Calculated properties

Task: estimate the rev-vdW-DF2 result for ordered Bi3Te1.5S2.5 (Cm) (remark: doubtful: the cell and its end members may not have kept one structure).
Answer: excess enthalpy over a mechanical mixture of R-3m Bi3Te4 and R-3m Bi3S4 15.04 meV per atom